First-principles data

Compound	Symmetry	Method	Site magnetic moment (max.) [μ_B]	net magnetization [T]	abs((N_↑ − N_↓)/(N_↑ + N_↓)) at EF [%]
tetragonal CoMnN2	I-42d	r²SCAN	2.22	0.00	97